[r²SCAN+rVV10] Ga3AlSb4 (space group P-43m), (210) face, terminated by a half-occupied layer of Ga over a half-occupied layer of Sb, Ga (out of GaAl) and 2 Sb, from the bulk band edges: ionization energy = 4.48 eV
[r²SCAN with HSE06 band edges] SrMgP3O2N5 (space group P2_1/c), oxygen-site vacancy (V_O), on the 4e position, fractional coordinates 0.28, 0.55, 0.45 (remark: further charges may be stable): emission width at 300 K (electron capture at charge +1) = 0.81 eV
[r²SCAN with HSE06 band edges] Mg4ZrN4 (space group P-1), interstitial Mg, in the growth that favours it most (remark: further charges may be stable): formation energy with Fermi level in mid gap = 1.33 eV
[r²SCAN] AgZnScF6 (space group P-31c), (0001) face, terminated by a half-occupied layer of Ag over 3 F, from the bulk band edges: ionization energy = 6.49 eV
[r²SCAN with HSE06 band edges] Er2HfS5 (space group Pnma), Pr on Er's site, in the growth that favours it most: formation energy with Fermi level in mid gap = 0.04 eV
[r²SCAN with HSE06 band edges] HfSiO4 (space group I41/amd), interstitial Hf: unpaired electrons (charge -3) = 1
[r²SCAN] Sc6As5Te (space group C2/m): nearest neighbours (Sc–As) = 2.65 Å, nearest neighbours (Sc–Te) = 2.90 Å
[r²SCAN] Co0.75Cr0.25Si (space group P213), random alloy: mixing energy = 45.4 meV/atom, interaction parameter = 0.484 eV per shared site, net spin moment = 0.07 μB/atom, density = 6.43 g/cm³, volume above Vegard's law = 0.5 %
[DD-RSH-CAM] K2NiF4-type Ba2ZrO4, interstitial hydrogen (H_i): transition level above valence band (+1/-1) = 4.27 eV, transition level below conduction band (+1/-1) = 1.67 eV
[r²SCAN+rVV10 with HSE06 band edges] Hg2BeTe3 (space group Cmc2_1), aluminum at the beryllium position (Al_Be), growth conditions giving the lowest defect formation energy: formation energy with Fermi level in mid gap = 0.21 eV
[HSE] alpha-quartz SiO2 (space group P3221), Zr on Si's site next to a vacancy of O: net spin moment (charge 0) = 0 μB, net spin moment (charge -1) = 1 μB
[r²SCAN with HSE06 band edges] double perovskite Sr2DyNbO6, magnesium at the dysprosium position (Mg_Dy), growth conditions giving the lowest defect formation energy: formation energy with Fermi level at valence band top (charge +2) = -0.65 eV, formation energy with Fermi level at valence band top (charge +1) = 0.34 eV, formation energy with Fermi level at valence band top (charge 0) = 1.34 eV, formation energy with Fermi level at valence band top (charge -1) = 2.42 eV
[HSE] cubic ZnTe, chlorine–chlorine complex (Cl_Te–Cl_Te): binding energy (positive if they attract) (Cl_Te(+1) + Cl_Te(+1) → Cl_Te–Cl_Te(+2)) = -0.22 eV
[r²SCAN] Ba2Si5N8 (space group Pmn2_1), (001) face, terminated by Si over BaN2, from the bulk band edges: ionization energy = 3.00 eV
[HSE] monoclinic HfO2 (space group P2_1/c), barium–tungsten complex (Ba_Hf–W_Hf) (remark: the host may rearrange around Ba_Hf–W_Hf(+3); shallow levels aren't counted): highest stable charge = 3 e
[r²SCAN] Sc4AsTe3 (space group Cmmm), (110) face, terminated by a half-occupied layer of Te over 2 Sc: tensile surface stress averaged over directions = 1.0 N/m
[DD-RSH-CAM] Sn2(SO4)3 (space group P-1), oxygen-site vacancy (V_O), Wyckoff site 2i, x = 0.32, y = 0.39, z = 0.86 (remark: From another starting structure this defect rearranged the whole cell, so a lower form exists, its energies are upper limits, and its levels may be wrong): transition level above valence band (+2/0) = 1.66 eV, transition level below conduction band (+2/0) = 4.75 eV
[HSE] As2SO6 (space group P2_12_12), chlorine at the oxygen position (Cl_O), direct coordinates 0.12 0.09 0.37, Wyckoff symbol 4c: transition level above valence band (+1/-1) = 2.56 eV, transition level below conduction band (+1/-1) = 3.24 eV
[HSE] monoclinic ZrO2, calcium–fluorine complex (Ca_Zr–F_i) (remark: Ca_Zr–F_i can rearrange into a lower defect; F_i can rearrange into a lower defect): binding energy (positive if they attract) (Ca_Zr(-2) + F_i(-1) → Ca_Zr–F_i(-3)) = 0.12 eV
[r²SCAN with HSE06 band edges] Be2SnGeP4 (space group I-4), aluminum at the beryllium position (Al_Be), 2c site (0, 0.5, 0.25), most favorable growth conditions for this defect (remark: further charges may be stable): formation energy with Fermi level in mid gap = 0.30 eV
[PBE0] wurtzite AlN (space group P63mc), O on N's site next to O on N's site: transition level above valence band (+2/0) = 4.64 eV, transition level above valence band (0/-2) = 5.84 eV
[r²SCAN] SrRu1.5Sb0.5O6 (space group P-31m), randomly mixed alloy: energy of formation = -1.76 eV/atom
[r²SCAN with HSE06 band edges] Mg4P6N12S (space group I-43m), interstitial N, in the growth that favours it most: formation energy with Fermi level in mid gap = 4.45 eV
[r²SCAN with HSE06 band edges] CaCuAs (space group P6_3/mmc), germanium at the arsenic position (Ge_As): transition level above valence band (0/-1) = 0.01 eV, transition level below conduction band (0/-1) = 0.51 eV